First-principles data

Crystal & Symmetry & Case & Functional & Calculated band gap [eV] \\
\hline
ordered Na$_{0.5}$Li$_{0.5}$VS$_{2}$ & P-3m1, #164 & with the lattice vectors of NaLiTa$_{2}$S$_{4}$ & HSE06 hybrid DFT & 0.51 \\